Calculated properties

When the NH2* + O* → NH* + OH* step on the (10-11) surface of Ru is calculated with r²SCAN+rVV10//rev-vdW-DF2 (remark: the same calculation in rev-vdW-DF2 missed its lab check; the barrier may be too low, as DFT didn't follow the whole path), the E_TS − E_IS, with the reactants adsorbed separately as the initial state is 0.96 eV.